DFT results

the gas-phase dissociation GeFBr2⁺ → GeFBr⁺ + Br
functional: ωB97M-V//ωB97X-D3(BJ)
remark: not checked against measurements
reaction energy for dissociation at 0 K: 2.99 eV

gas-phase bond cleavage of the SBr cation yielding S + Br⁺
functional: ωB97M-V//ωB97X-D3(BJ)
remark: not checked against measurements
reaction energy for dissociation at 0 K: 4.83 eV

the gas-phase dissociation ReH⁻ → Re + H⁻
functional: ωB97M-V//ωB97X-D3(BJ)
remark: not checked against measurements
reaction energy for dissociation at 0 K: 2.08 eV

reaction SeCl⁻(g) → Se(g) + Cl⁻(g)
functional: ωB97M-V//ωB97X-D3(BJ)
remark: not checked against measurements
reaction energy for dissociation at 0 K: 1.53 eV